First-principles data

With HSE06-D3(BJ)//r²SCAN+rVV10, we obtain for the reaction GeH3* → GeH2* + H* (decomposition of an adsorbed fragment; the group's H moves to a surface Si atom that is two bonds from its site) at the two atoms of one dimer (Si-GeH3 and Si-H) on Si(001)-(2×1), otherwise clean, 1 subsurface Ge atom under the site (2.36 nm² cell) (remark: r2SCAN+rVV10 missed its lab check on barriers; a lower path may exist; may be too high, as neighbouring dimers tilt alike at a saddle) an activation energy of 0.76 eV and a barrier for the reverse reaction of 0.26 eV.

Calculations on an ordered monolayer of the amine C8H19N (R-NH2 → RNH2*, R = octyl) on bare RuO2(110) with r²SCAN+rVV10 on rev-vdW-DF2 geometries (remark: this kind of calculation missed its lab check; r2SCAN+rVV10's magnetism here may be an artefact; at one density or more, without spin, though the layer may be magnetic) yield a molecular areal density of lowest energy per molecule (candidates 2.55, 3.4 and 5.1) of 2.55 molecules/nm².

With RPBE//rev-vdW-DF2, we obtain for the surface reaction Mo((CH₃)₃CN)2(N(CH₃)₂)2* -> Mo((CH₃)₃CN)2(N(CH₃)₂)* + N(CH₃)₂* on CO/Mo(110) at 4.6 CO per nm² (1.75 nm² cell) (remark: any barrier to entering the layer is left out) a TS energy vs. gas-phase reactant of 0.44 eV.

Calculations on an iridium-on-magnesium substitution in MgZn₇Se₈ (F4̄3m) (an ordered alloy) with r2SCAN (remark: this charge state isn't settled) yield a distance between Ir and its nearest neighbor Se in the +1 charge state of 2.41 angstrom and a displacement of Ir from the lattice site in charge state +1 of 0.03 angstrom.

Calculations on silver in an interstitial position in alpha-Al₂O₃ (R3̄c) (charge +2, spin 1/2, about Ci symmetry) with r²SCAN on HSE06 geometries yield a combined contribution of all silver atoms to the net spin magnetisation of 0.43 electrons, a combined contribution of all aluminum atoms to the net spin magnetisation of -0.01 electrons and a combined contribution of all oxygen atoms to the net spin magnetisation of 0.58 electrons.

With HSE06, we obtain for a lithium-on-zirconium substitution in polar orthorhombic ZrO₂ a displacement of Li from the lattice site in charge state +2 of 0.62 angstrom and a displacement of Li from the lattice site in charge state +1 of 0.38 angstrom.

With rev-vdW-DF2, we obtain for the band of the Si-N stretch of NH bonded to Al and Si (mixed with the skeletal bend at Si bonded to three C and N; one mode per cell) at the reacting site after the step N-H* + SiMe3(NMe2) → N-SiMe3* + HNMe2 on NH₂/H-terminated AlN(101̄0) (one NH₂ on each surface Al, one H on each surface N) (0.9 nm² cell) (remark: the product may have lower forms) an average length of the stretching bonds of 1.750 angstrom.

Calculations on wz-GaN:Be,Ge with 25% Be and 25% Ge as percentages of all cation sites (stress-free, one quasi-random Ga24Be12Ge12N48 cell, uniform polarization reversal through the layered hexagonal structure) with r2SCAN (remark: the same calculation in r2SCAN+rVV10 missed its lab check; real films switch at far lower fields) yield an intrinsic coercive field from the maximum slope of the switching path, forward of 39.5 MV/cm and an intrinsic coercive field from the maximum slope of the switching path, backward of 40.0 MV/cm.

Calculations on a Zn atom (bonded to 5 O; 3.47 Å from the defect) at an O vacancy holding one H (charge -1; as H on metal; the missing O was bonded to 1 Ga and 2 Zn; nearest metals Zn at 1.3 Å, Zn at 2.0 Å, Ga at 2.7 Å, Ga at 3.2 Å and Ga at 3.4 Å) in gallium zinc oxide (amorphous, 1 Ga per 2 Zn) with r2SCAN (remark: such values missed their lab check; a learned potential made the glass; metals trap two of the electrons, and in HSE06 such forms are almost never as stable as charge +1) yield a QCC C_Q for Zn-67 of -24.0 MHz and an EFG tensor asymmetry of 0.69.

Calculations on a free-standing (011) film of 8 cation layers cut from polar orthorhombic (Pca21) Hf0.5Zr0.5O2 (polar axis c, Hf and Zr in alternate planes, bare) with r²SCAN+rVV10 (remark: not checked against measurements; it may have no barrier to the lower form; only metastable; the k-mesh can miss a band edge) yield an IE (positive polar face) of 4.67 eV, an IP (P⁻ surface) of 6.41 eV, an electron affinity (positive polarization face) of 1.79 eV, an electron affinity of the negative polar surface of 3.53 eV and a calculated VBM–CBM gap (counting any surface states) of 2.9 eV.

Calculations on the reaction Ru(dmpd)2* → Ru(dmpd)* + dmpd* on Ru(0001) precovered with 5.0 H per nm² (1.59 nm² cell, dmpd: 2,4-dimethylpentadienyl) with rev-vdW-DF2 (remark: this method missed its lab check on clean surfaces' barriers; the barrier may be far too high, as the path may not begin at the reactant's lowest pose; the search may have missed a lower arrangement of the layer; the clean surface's value is doubtful; the clean surface was searched harder than the layer; DFT didn't follow the whole path; the saddle is mainly another motion than the bond's breaking; it binds differently on the clean surface) yield a TS energy shift, covered minus clean surface, gas-referenced of 0.67 eV.

Calculations on a Si atom (bonded to 1 H at 1.51 Å, 1 O at 1.67 Å and 2 Si at 2.34 to 2.37 Å; bonded to the added H; 0.5 Å into the Si from the interface) at an O vacancy with added 2 H (charge 0; at the interface) in a stack of HfO₂ layer on the (001) surface of silicon with r²SCAN ΔSCF on HSE06 geometries (remark: atoms' shifts narrowly missed their lab check; one small model of the interface; the frozen core made Si's shifts 12% too large in test molecules) yield a XPS binding-energy shift of Si 2p from the same atom's defect-free value of -0.63 eV.